First-principles data

Task: estimate the rev-vdW-DF2 result for Ir(Me-amd)(CO)2 adsorbed on Ir(111) precovered with 7.4 Si per nm² (1.61 nm² cell, Me-amd: N,N'-dimethylacetamidinate) (remark: the surface itself rearranges).
Answer: smallest bond length between Ir of the adsorbate and Si of the surface 2.36 Å, smallest bond length between N of the adsorbate and Si of the surface 1.84 Å, r_max(C–N), adsorbate-internal bonds 1.46 Å, d(C–C) in the adsorbate 1.50 Å, iridium–nitrogen bond length in the adsorbate 2.17 Å and r_max(Ir–C), adsorbate-internal bonds 1.93 Å